ωB97X-D3(BJ) gives the reactant complex of the gas-phase reaction Si(CH3)3(N(CH3)2) + Si(NH2)(OSiH3)3 → Si(CH3)3(NHSi(OSiH3)3) + HN(CH3)2 (singlet; second reactant: a molecular model of an amino group on oxide; surface modeled: silicon oxynitride) a H-N distance (bond that the reaction forms) of 2.07 Å and a H-N Mayer bond order (bond that the reaction forms) of 0.04.

rev-vdW-DF2 predicts that atomic F adsorbed on Al-terminated RuAl(100) precovered with 9.3 Al per nm² (1.07 nm² cell) has a net Bader charge on the adsorbate of -0.91 e, a work function change on adsorption of 0.43 eV and a highest harmonic wavenumber of the adsorbate of 562 cm-1.

r2SCAN gives C incorporated on the Ti sublattice in anatase TiO2 (space group I41/amd, No. 141) (remark: this charge state isn't settled) a distance from the C atom to its nearest neighbour, O (charge +4) of 1.27 Å, a displacement of the C atom from the lattice site (charge +4) of 1.19 Å, a distance from the C atom to its nearest neighbour, O (charge +3) of 1.27 Å, a displacement of the C atom from the lattice site (charge +3) of 1.15 Å, a distance from the C atom to its nearest neighbour, O (charge 0) of 1.27 Å and a displacement of the C atom from the lattice site (charge 0) of 1.16 Å.

ωB97M(2)//PBE0-D3(BJ) gives the gas-phase reaction BiBr3 + H2O → BiBr2(OH) + HBr (remark: not checked against measurements) a reaction enthalpy at 298 K of 76.0 kJ/mol.

harmonic transition-state theory on r2SCAN+rVV10//rev-vdW-DF2 gives HBr* + O* → OH* + Br* on the silicon-terminated (110) surface of Mo3Si (remark: the same calculation in rev-vdW-DF2 missed its lab check on barriers; no saddle was found on the path) a log10 of the backward rate constant in s⁻¹ (300 °C, per site at unit coverages) of 3.8.

r2SCAN+rVV10 predicts that atomic H adsorbed on GaN(0001), with H on three in four of the top Ga atoms (adsorbate surface density 0.95 × 10¹⁸ m⁻²) (remark: the slab has an unscreened polarization field; at best metastable, as a reacted form is lower in r2SCAN+rVV10; a bond of the surface opens) has a shortest bond from adsorbate H to surface N of 1.03 Å.

r2SCAN+rVV10 predicts that Cr(CO)6/(2×2)-O/Ru(0001) with a quarter monolayer of hcp-site O (0.99 intact molecules per nm²) (remark: at best metastable, as a reacted form is lower in r2SCAN+rVV10) has a deformation energy of the surface of 0.91 eV, a deformation energy of the adsorbate of 3.09 eV, an interaction energy of the deformed adsorbate and surface of -7.10 eV and a nonlocal dispersion term of the adsorption energy of -1.11 eV.

r2SCAN gives interstitial K in a-C:H (36 at.% H) (most stable site in each amorphous cell, cell-averaged) (remark: not checked against measurements; the glass is a bond-switching model; charge or spin leaves the guest in some cells; an electronic state is unsure) a transition level above valence band (+1/0) of 1.70 eV.

CCSD(T)//ωB97X-D3(BJ) predicts that the EI fragmentation RhI(CO)2 + e⁻ → [CO]⁺ + RhI(CO) + 2e⁻ (gas phase) (remark: not checked against measurements; a ground state's spin is unsure) has a thermochemical threshold energy at 0 K of 16.02 eV.

r2SCAN+rVV10 predicts that an inhibitor layer of aniline (bound by aniline + OH* → C6H6N* + H2O) on Cu2O(100) with a bridging OH density of 5.6 nm⁻², as a model of the native oxide on Cu (1.43 nm² periodic slab model) (remark: this method missed its lab check on layers' densities and losses) has a saturation coverage (until sites run out or further molecules gain over 0.5 eV less than the first) of 4.2 molecules per nm².

r2SCAN on r2SCAN+rVV10 geometries gives an Al atom (bonded to 3 C, and to O of the surface) of intact adsorbed AlMe3 on α-cristobalite SiO2(101) with 2.4 OSiMe3 and 2.4 OH per nm² (coverage 0.61 per nm²) (remark: one of several forms of this termination) a Bader charge of Al (ground state) of 2.30 e, a Bader charge of Al (with the core hole, counting its charge) of 2.39 e and an adsorbate's gain of Bader electrons with the core hole (which overstates the charge transfer) of 0.16.

r2SCAN gives a Ga atom (bonded to 5 O; 3.71 Å from the defect) at an O vacancy (charge 0; the missing O was bonded to 3 Ga; nearest metals Ga at 1.5 Å, Ga at 1.6 Å, Ga at 2.5 Å, Ga at 3.3 Å and Ga at 3.3 Å) in amorphous Ga2O3 (a-Ga2O3) (remark: such values missed their lab check; a learned potential made the glass) a quadrupole coupling C_Q of ⁷¹Ga of -25.5 MHz and a field-gradient asymmetry η of 0.33.

HSE06 on r2SCAN geometries predicts that an In atom (neighbours O at 2.06, 2.09, 2.09, 2.18 and 2.51 Å; nearest metal Zn at 3.03 Å; 3.67 Å from the defect) at an O vacancy (charge +1; the missing O was bonded to 1 In and 2 Ga; nearest metals Ga at 1.5 Å, Ga at 1.7 Å, In at 2.4 Å, In at 3.4 Å and In at 3.7 Å) in melt-quenched amorphous InGaZnO4 (quench rate 270 K/ps) (remark: a learned potential made the glass; this form is never the stable one in HSE06) has a net s spin on the atom (in its PAW sphere) of 0.001 electrons, a net p spin on the atom (in its PAW sphere) of 0.000 electrons and a net d spin on the atom (in its PAW sphere) of 0.000 electrons.

r2SCAN gives the intrinsic stacking fault on (1 1 1) with displacement vector 1/6[1 1 -2] in fcc Rh (remark: not checked against measurements) a stacking fault energy of 0.253 J/m².

HSE06 on r2SCAN geometries gives an In atom (bonded to 6 O at 2.12 to 2.44 Å) in amorphous In-Ga-Zn oxide (In:Ga:Zn = 4:1:1) (defect-free, quenched sample 4) (remark: such values missed their lab check, which had only other elements; a learned potential made the glass) a quadrupole coupling C_Q of ¹¹⁵In of 284 MHz.

r2SCAN+rVV10 gives oxygen adatom on bare amorphous HfO2 (adsorbate surface density 0.84 × 10¹⁸ m⁻²) (remark: one small patch, and a learned potential made the glass) a net Bader charge on the adsorbate of -0.67 e, a vacuum level shift on adsorption of -0.02 eV and a magnitude of the adsorbate's Hirshfeld spin moment of 0.00 μB.

HSE06 gives interstitial Cu in α-Al2O3 (space group R-3c, No. 167) (atoms exchanged with reservoirs of the pure elements) (remark: a lower state may be missing; not checked against measurements) a formation energy with Fermi level in mid gap of 5.56 eV, a most stable charge with Fermi level in mid gap of 1 e, a formation energy with Fermi level at valence band top (charge +3) of -2.01 eV, a formation energy with Fermi level at valence band top (charge +2) of -1.26 eV, a formation energy with Fermi level at valence band top (charge +1) of 1.51 eV and a formation energy with Fermi level at valence band top (charge -1) of 15.95 eV.

r2SCAN+rVV10//rev-vdW-DF2 predicts that the reaction AlH3(N(CH3)3)* → AlH3* + N(CH3)3* on Al-terminated θ-CuAl2(001) (remark: this method puts whole depositions too far uphill) has a reaction energy (each species adsorbed separately) of 0.29 eV.

HSE06 ΔSCF on r2SCAN+rVV10 geometries gives an O atom (bonded to 2 H, and to Si of the surface) of intact adsorbed H2O on bare Si(100), with buckled dimers (p(2×2)) (coverage 0.85 per nm²) (remark: not checked against measurements) a core-level O 1s binding-energy shift (relative to O bonded to 2 H in gaseous H2O) of 0.10 eV.

ωB97M-V//ωB97X-D3(BJ) gives the gas-phase dissociative ionization e⁻ + HfF(NH3) → Hf(NH3)⁺ + F + 2 e⁻ (remark: not checked against measurements) a thermochemical threshold energy at 0 K of 12.39 eV.

r2SCAN on r2SCAN+rVV10 geometries predicts that an O atom (bonded to Ru, and to 3 Mo of the surface; one of 3 alike) of intact adsorbed RuO4 on Mo(110) slab with a p(2×1) array of O adatoms in threefold-coordinated hollows (½ monolayer) (adsorbed at a surface density of 0.89 × 10¹⁴ per cm²) (remark: partly dissociated, with a bond stretched by over 18%; at best metastable, as a reacted form is lower; a bond of the surface opens) has a Bader charge of O (ground state) of -1.09 e, a Bader charge of O (with the core hole, counting its charge) of -0.76 e, an adsorbate's gain of Bader electrons with the core hole (which overstates the charge transfer) of 0.75 and a range of the initial-state O 1s shifts over the like atoms (highest less lowest) of 0.10 eV.

r2SCAN+rVV10 gives the reaction Si-O + NH3 → Si-NH2 + H-O of one molecule with one Si-O bond in non-crystalline Si2N2O (at one 1.61 Å bond picked as typical, with the attacked Si bonded to 1 O and 3 N, and the leaving O to 2 Si at an angle of 163° to the bond, before the molecule comes) (remark: a learned potential made the glass) a Bader charge of the attacked Si of 3.12 e and a Bader charge of the leaving O of -1.64 e.

r2SCAN with spin–orbit coupling predicts that fluorite-type Sn2Pt (r²SCAN geometry) has a ballistic conductance per area (across the (001) plane) of 0.449 ×10¹⁵ S/m², a ballistic conductance per area (across the (110) plane) of 0.480 ×10¹⁵ S/m² and a ballistic conductance per area (across the (111) plane) of 0.506 ×10¹⁵ S/m².

a collision-limit estimate on ωB97M-V//PBE0-D3(BJ) predicts that the gas-phase reaction InHEt2 → InEt2 + H (remark: not checked against measurements) has a log10 of an upper bound on the high-pressure rate constant in s⁻¹ (200 °C) of -16.3, a log10 of an upper bound on the high-pressure rate constant in s⁻¹ (300 °C) of -10.6 and a log10 of an upper bound on the high-pressure rate constant in s⁻¹ (400 °C) of -6.5.

CCSD(T)//PBE0-D3(BJ) gives the gas-phase reaction Li(NEt2) → Li(NHEt) + C2H4 (remark: not checked against measurements) a reaction enthalpy at 298 K of 81.2 kJ/mol.

rev-vdW-DF2 gives the reaction IrO(MeCp)* → Ir(MeCp)* + O* on Ir(111) (remark: this method missed its lab check) an activation barrier from the adsorbed reactant of 0.53 eV.

r2SCAN+rVV10 gives an unsupported (001) nanosheet comprising 6 cationic layers of orthorhombic Pca21-Hf0.5Zr0.5O2 ([001] polar axis, alternating Hf/Zr cation planes, F⁻ adsorption on the positive face and F-for-O substitution on the negative face, 3 of each per 53 Å² (1×2) cell) (remark: not checked against measurements; it may have no barrier to the lower form; only metastable; the k-mesh can miss a band edge) an ionisation energy (polarization's positive face) of 7.43 eV, an ionisation energy (polarization's negative face) of 7.58 eV, an electron affinity (polarization's positive face) of 3.13 eV, an electron affinity (polarization's negative face) of 3.28 eV and a calculated band gap (counting any surface states) of 4.30 eV.

r2SCAN predicts that an added Sb atom in a-SiO2 (defect charge +2, energetically preferred site of each cell, arithmetic mean over cells) (remark: this method missed its lab check; a learned potential made the glass) has a distance from Sb to its nearest atom of 2.11 Å.

a mean-field microkinetic model on r2SCAN+rVV10//rev-vdW-DF2 (worse than guessing on published processes) gives thermal ALD of TiAl on Al-terminated γ-TiAl(110) from TiBr4, then Al(CH3CH(CH2)CH3)3 (doses: 10 Pa for 2 s then 100 Pa for 10 s, with 5 s purges) (remark: this model missed its lab check; saturation is unsure, as dense layers rebuild the surface; the slab's lower magnetic state isn't used; etching, with solid C favoured; that may be false, as this functional puts deposition too far uphill; the amount may depend on the film's assumed reach; the co-reactant alone keeps depositing its own metal; etching may be this functional's error) a net Al growth per cycle (400 °C) of -6.2 atoms/nm² and a net Ti growth per cycle (400 °C) of -6.2 atoms/nm².

CCSD(T)//ωB97X-D3(BJ) predicts that dissociative electron attachment to gas-phase CF3OCHF2 yielding rearranged CF3OCHF⁻ and F (parent molecule: difluoromethyl trifluoromethyl ether) (remark: not checked against measurements) has a thermochemical threshold energy at 0 K of 1.96 eV.

HSE06 predicts that Y incorporated on the Si sublattice in beta-Si3N4 (most stable configuration of each charge state) (remark: the supercell may bias an open shell's anisotropy; not checked against measurements) has a slope of the formation energy with tensile biaxial strain in the (001) plane (charge +1, Fermi level at the valence band top) of -346 meV/%, a slope of the formation energy with tensile strain under uniaxial stress along [100] (charge +1, Fermi level at the valence band top, minimum over orientations) of -271 meV/% and a slope of the formation energy with tensile strain under uniaxial stress along [100] (charge +1, Fermi level at the valence band top, maximum over orientations) of 75 meV/%.

r2SCAN+rVV10 predicts that the reaction Si-N + HCl → Si-Cl + H-N of one molecule with one Si-N bond in hydrogenated amorphous silicon carbonitride (SiCN:H) with 39% H (modelled as Si36N22C28H54) (at one 1.77 Å bond picked as typical, with the attacked Si bonded to 1 N and 3 C, and the leaving N to 3 Si at angles of 113° and 119° to the bond) (remark: barely checked against measurements; the glass is a bond-switching model; probably about 0.2 eV too low, to judge by coupled cluster on molecules; the highest of 2 saddles) has a transition-state energy (relative to the free gas and the empty glass) of 1.11 eV and an activation barrier (from the molecule's lowest state beside the bond) of 1.51 eV.